Computed values

Within DFT-PBEsol, half-Heusler AsCoTi (under an applied pressure of 5 GPa) is found to have a cell volume per atom of 13.8 Å3/atom.

A sheet of WSTe (-1% biaxial strain in its plane) was studied in DFT-PBE (remark: doubtful), where its ionization energy equals 4.34 eV.

Within PW91, a freestanding sheet of S4SnTi is found to have a density of states within about 0.2 eV of the Fermi energy of 0.129 states/eV per atom.

Experimentally, ZnO (P63mc) at ambient pressure has a band gap of 3.25 eV (direct). Within HSE06@PBE, wurtzite ZnO [P63mc] (at 5 GPa) is found to have a computed Eg of 2.54 eV.

Within DFT-PBE, NbS6Sn2 [P-3m1] is found to have a density of states within about 0.2 eV of the Fermi energy of 0.293 states/eV per atom.

A sheet of Bi2ScIn3Sb2Te12 (+1.5% biaxial strain in its plane) was studied in HSEsol (remark: doubtful), where its ionization energy equals 5.57 eV.

AlCd [R-3m] was studied in DFT-PBEsol, where its density of states within about 0.2 eV of the Fermi energy equals 0.361 states/eV per atom, its shear modulus (VRH average) equals 18.47 GPa, its Hill-averaged Young's modulus equals 50.89 GPa, its energy difference ΔE with respect to the Fd-3m phase equals -95.75 meV per atom, its isotropic Poisson ratio (VRH) equals 0.377 and its vL (polycrystal) equals 3.922 km s⁻¹.

ScMoMnCo [P4mm] was studied in DFT-PBEsol, where its magnetization M equals 0.27 μB/atom.

Li2SnF6 [P-31m] (+1% uniaxial strain along [11-20], other dimensions held) was studied in hybrid DFT (HSE06), where its computed Eg equals 7.32 eV.

Ge2NbTi [R-3m] was studied in DFT (r2SCAN) (remark: doubtful: it includes the strain energy of another functional's geometry), where its ΔEf equals -0.37 eV atom⁻¹.

Experimentally, GaP (cubic, F-43m) has a bulk modulus of 89 GPa. wurtzite gallium phosphide [P6_3mc] was studied in DFT (LDA), where its K0 equals 92 GPa.

Within PET-OMat-S (machine-learned potential), Al2BiP [R3m] (lattice fixed to that of Al2PSb) is found to have a shear modulus (VRH average) of 25.69 GPa, a Hill-averaged Young's modulus of 68.02 GPa, an elastic tensor component C11 of 101.2 GPa, an elastic tensor component C12 of 45.58 GPa, an elastic tensor component C13 of 42.22 GPa and an elastic tensor component C33 of 116.8 GPa.